{"formula": "Li2KBN2", "sg": "I4/mmm, #139", "xc": "PET-OMAD-S+D3(BJ) (machine-learned potential)", "remark": "without LO-TO splitting", "highest optical phonon frequency at Γ [cm^-1]": 1688}
{"formula": "In2BaTeSe3", "sg": "C2, #5", "xc": "rev-vdW-DF2", "atomic volume [Å³/atom]": 33.8}
{"formula": "Ag3Zr", "sg": "P6_3/mmc, #194", "xc": "PET-MAD-S 1.6 (machine-learned potential)", "E_f [eV/atom]": 0.03}
{"formula": "Ni6BSi2", "sg": "P-62m, #189", "xc": "OFR2", "E_f [eV/atom]": -0.48}
{"formula": "CdScCsBr6", "sg": "P312, #149", "xc": "HSE06", "calculated direct gap Eg,dir [eV]": 4.233, "VRH shear modulus G [GPa]": 4.99, "Young's modulus E in the Hill approximation [GPa]": 13.25, "second-order elastic constant C11 [GPa]": 25.93, "second-order elastic constant C12 [GPa]": 12.38, "second-order elastic constant C13 [GPa]": 8.44}
{"formula": "PbCo2Mn", "sg": "Fm-3m, #225", "xc": "PBEsol", "calculated band gap Eg [eV]": 0.00}
{"formula": "La2NiPtBi2", "sg": "P-4m2", "xc": "PBEsol", "atomic volume [Å³/atom]": 25.7}
{"formula": "PtNiTa6", "sg": "Pm-3, #200", "xc": "BEEF-vdW", "remark": "doubtful: the average over energy may be far from the value at the Fermi level itself, and can even change the other way", "density of states within about 0.4 eV of the Fermi energy [states/eV per atom]": 1.014}
{"formula": "In2Sn2STe4", "sg": "P-3m1, #164", "xc": "r²SCAN-L", "density of states within about 0.2 eV of the Fermi energy [states/eV per atom]": 0.084}
{"formula": "Ti4PSb3", "sg": "Cmmm, #65", "xc": "LDA+U", "density of states within about 0.2 eV of the Fermi energy [states/eV per atom]": 0.593}
{"formula": "L10 IrTa", "xc": "HSE12s", "calculated band gap Eg [eV]": 0.00}
{"formula": "V7Pt", "sg": "Im-3m", "xc": "HSE06", "density of states within about 0.2 eV of the Fermi energy [states/eV per atom]": 0.669}
{"formula": "Cd7Se6Te", "sg": "R3m, #160", "xc": "HSE06", "calculated band gap Eg [eV]": 0.82}
{"formula": "LuYO3", "sg": "P2/m", "xc": "PBEsol", "electron band mass [m₀]": 0.48}
{"formula": "YLaS3", "sg": "Cmcm, #63", "xc": "MACE-MPA-0 (machine-learned potential)", "atomic volume [Å³/atom]": 24.6}
{"formula": "Sn2CdMgO6", "sg": "Pm, #6", "xc": "r2SCAN", "remark": "doubtful", "reciprocal of the direction-averaged inverse hole effective mass [m₀]": 1.679}
{"formula": "Sc3Pd2Mg", "sg": "P4/mmm", "xc": "LDA", "density of states within about 0.2 eV of the Fermi energy [states/eV per atom]": 0.788}
{"formula": "Ag2HgSiSe3Te", "sg": "Cm", "case": "+0.75% biaxial strain in the (001) plane", "xc": "PBEsol", "lowest ω_opt(Γ) (< 0 if imaginary) [cm^-1]": 15.27}
{"formula": "SnNiRhHf", "sg": "F-43m, #216", "xc": "LDA", "E_f [eV/atom]": -0.65}
{"formula": "LuO2", "sg": "C2/m", "xc": "PBEsol", "atomic volume [Å³/atom]": 11.9}
{"formula": "Ga2SbSe4", "sg": "I4/m, #87", "case": "in the Ga2SbS4 lattice", "xc": "PET-OMAD-S (machine-learned potential)", "lowest ω_opt(Γ) (< 0 if imaginary) [cm^-1]": -69.01}
{"formula": "Pt2K4Se3S", "sg": "C2, #5", "xc": "r²SCAN+SOC", "remark": "doubtful", "reciprocal of the direction-averaged inverse hole effective mass [m₀]": 1.718}
{"formula": "Cs2Cd2SnTe4", "sg": "C2/m", "case": "-2% uniaxial strain along [100]", "xc": "HSE06", "calculated direct gap Eg,dir [eV]": 2.018}
{"formula": "Al7NAs6", "sg": "R3, #146", "xc": "r²SCAN+D3(BJ)-ATM", "E_f [eV/atom]": -0.66}